{"formula": "Sb4As2Se2S", "sg": "C2/m, No. 12", "xc": "PBEsol", "mean separation ⟨d⟩ between selenium and its 5 closest neighbors [Å]": 2.974, "mean separation ⟨d⟩ between sulfur and its 5 closest neighbors [Å]": 2.869}
{"formula": "Sc4AsTeSe3", "sg": "Cm", "xc": "r²SCAN", "mean separation ⟨d⟩ between selenium and its 5 closest neighbors [Å]": 2.777, "mean separation ⟨d⟩ between tellurium and its 5 closest neighbors [Å]": 2.875}
{"formula": "TaTeSe3", "sg": "Ama2, No. 40", "xc": "r²SCAN", "mean separation ⟨d⟩ between selenium and its 5 closest neighbors [Å]": 2.845}
{"formula": "In6Te4Se3S", "sg": "P1, No. 1", "xc": "r²SCAN", "mean separation ⟨d⟩ between selenium and its 5 closest neighbors [Å]": 2.885}